First-principles data

Calculations on the reaction Ru(tmm)(CO)3 → Ru(tmm)(CO)2* + CO* (Ru(tmm)(CO)3 = tricarbonyl(trimethylenemethane)ruthenium) at a full inhibitor layer of p-toluidine (bound by toluidine → C7H8N* + ½ H2; 1.9 per nm²) on clean Ru(0001) surface (1.57 nm² cell, gas at 10 Pa) with transition-state theory on rev-vdW-DF2//r2SCAN+rVV10 (remark: not checked against measurements; from a constrained structure, not a true saddle; the inhibitors move aside, over an unknown barrier; the top may be a constrained point on the way into the layer; with estimated vibrations) yield a log10 k_fwd (k_fwd in s⁻¹, adsorbed reactant) at 250 °C of 0.2.

Calculations on the reaction PC4H10O3* → C4H8 + PH2O3* at a full inhibitor layer of butylphosphonic acid (bound by BuPO3H2 → PC4H10O3* + ½ H2; 5.6 per nm²) on bare TiN(100) (1.78 nm² cell) with RPBE//r2SCAN+rVV10 (remark: r2SCAN+rVV10 missed its lab check on layers' densities and losses; other bonds change too; the saddle may be that of another motion) yield a kinetic barrier of 4.14 eV.

Calculations on Hf(NO3)4 adsorbed on a full inhibitor layer of acetic acid (bound by AcOH + OH* → C2H3O2* + H2O; 6.7 per nm²), less one molecule per cell, on non-crystalline HfO2 with 6.7 surface OH groups per square nanometer (1.19 nm² cell) with r2SCAN+rVV10 (remark: one patch of a glass that a learned potential made) yield a d(Hf_mol···O_inh), shortest of 2.12 Å, a height of the precursor Hf atom above the topmost heavy atom of the undisturbed layer of 1.8 Å and a net molecular charge in the adsorbed state (Bader partitioning) of -0.15 e.

Calculations on the reaction Co(C5H5)(CO)* + H2 → CoH(C5H5)(CO)* + H* (with that H on an atom that held the fragment) on amorphous Si3N4 with 4.3 NH2 and 4.3 NH per nm², carrying the product of CoCp(CO)2 → Co(C5H5)(CO)* + CO (1.16 nm² cell, gas at 10 Pa) with transition-state theory on r2SCAN+rVV10 (remark: not checked against measurements; a spin crossing wasn't calculated; from a constrained structure, not a true saddle; its edge-sharing tetrahedra may be unusually reactive; its electronic state is in doubt; one patch of a glass that a learned potential made; other bonds change too; the path runs on past a lower product; the precursor's own reaction is doubtful; the product can fall back, so it assumes a further step that takes 1 s; the slab has a lower form; with estimated vibrations) yield a log10 of the net rate per site in s⁻¹ at 150 °C, for this reaction in the absence of competing ones of -12.2, a log10 of the net rate per site in s⁻¹ at 250 °C, for this reaction in the absence of competing ones of -11.9, a log10 of the net rate per site in s⁻¹ at 350 °C, for this reaction in the absence of competing ones of -11.7 and a log10 of the net rate per site in s⁻¹ at 450 °C, for this reaction in the absence of competing ones of -11.6.

With transition-state theory on r2SCAN+rVV10, we obtain for the reaction [C6H6N]* + TiI4 → I* + [C6H6N]TiI3 at a full inhibitor layer of aniline (bound by aniline → C6H6N* + ½ H2; 5.4 per nm²), less one molecule per cell, on bare Cu(111) (1.48 nm² cell, gas at 10 Pa) (remark: not checked against measurements; a lower path may exist; from a constrained structure, not a true saddle; the final products' energy is unknown; with estimated vibrations) a log10 of the net rate per site in s⁻¹ at 250 °C, for this reaction in the absence of competing ones of -19.5, a log10 of the net rate per site in s⁻¹ at 400 °C, for this reaction in the absence of competing ones of -15.3 and a log10 of the net rate per site in s⁻¹ at 550 °C, for this reaction in the absence of competing ones of -12.6.

Calculations on the reaction [C4H9S]* + Hf(NMe2)4 → NMe2* + [C4H9S]Hf(NMe2)3 (Hf(NMe2)4 = tetrakis(dimethylamido)hafnium) at a full inhibitor layer of butanethiol (bound by BuSH → C4H9S* + ½ H2; 5.3 per nm²), less one molecule per cell, on W(110)-(2×1)-O (0.5 ML, threefold hollow sites) (1.70 nm² cell, gas at 10 Pa) with transition-state theory on r2SCAN+rVV10 (remark: not checked against measurements; from a constrained structure, not a true saddle; the final products' energy is unknown; the reference layer relaxed to a lower form; with estimated vibrations) yield a log10 of the net rate per site in s⁻¹ at 150 °C, for this reaction in the absence of competing ones of -35.4, a log10 of the net rate per site in s⁻¹ at 250 °C, for this reaction in the absence of competing ones of -30.0 and a log10 of the net rate per site in s⁻¹ at 350 °C, for this reaction in the absence of competing ones of -26.3.

Calculations on the reaction [C6H5O]* + Ru(EtCp)2 → EtCp* + [C6H5O]Ru(EtCp) (Ru(EtCp)2 = bis(ethylcyclopentadienyl)ruthenium) at a full inhibitor layer of phenol (bound by phenol + OH* → C6H5O* + H2O; 4.1 per nm²) on amorphous SiO2 with 4.1 OH per nm² (1.45 nm² cell, gas at 10 Pa) with transition-state theory on r2SCAN+rVV10 (remark: not checked against measurements; from a constrained structure, not a true saddle; one patch of a glass that a learned potential made; the slab has a lower form; with estimated vibrations) yield an Ea(from adsorbed state, 250 °C) in the Arrhenius rate law of 5.71 eV, a log10(A / s⁻¹) for the reaction from the adsorbed state at 250 °C of 11.1, a log10 k_fwd (k_fwd in s⁻¹, adsorbed reactant) at 250 °C of -43.9 and a log10 of the probability of reaction per gas-surface collision at 250 °C of -54.4.

With transition-state theory on HSE06-D3(BJ)//r2SCAN+rVV10, we obtain for the reaction MoO2Cl2 → MoO2Cl* + Cl* at a full inhibitor layer of butylphosphonic acid (bound by BuPO3H2 → PC4H10O3* + H*; 2.8 per nm²) on w-CoO(0001) with a bridging OH density of 5.7 × 10¹⁴ cm⁻² (Co native oxide model) (1.40 nm² cell, gas at 10 Pa) (remark: not checked against measurements; with estimated vibrations) a log10 k_fwd (k_fwd in s⁻¹, adsorbed reactant) at 400 °C of 3.7.